Computed values

Formula  Symmetry  System  Method  Result
orthorhombic Rb₃AuGe₄  Pmmn, no. 59  -  HSE06 hybrid DFT  calculated E_g 1.31 eV
HoPt  Pnma  (101) surface  r2SCAN meta-GGA  work function 2.75 eV